crystal	symmetry	case	functional	remark	ω_max(Γ) [cm⁻¹]
tetragonal SrCu2O2	I4_1/amd, No. 141	uniaxially strained by +2% along [001]	r2SCAN+D4	without LO-TO splitting	598
tetragonal YScGa2N4	P4mm, No. 99	-	r2SCAN	without LO-TO splitting	797
rhombohedral Cd4ZnS4Se	R3m, No. 160	(0001)-plane biaxial strain: +2.4%	r2SCAN	without LO-TO splitting	313
monoclinic ZrSnPtSe6	Cm, No. 8	-	r2SCAN+D3(BJ)	without LO-TO splitting	268